formula	symmetry	system	method	result
Nb4InSiC2	P-6m2	-	HISS	DOS within ~0.4 eV of EF 0.329 states/eV per atom
La5PSb4(110) slab	I4/mmm	12.7 Å thick layer	vdW-DF2	electron work function 4.10 eV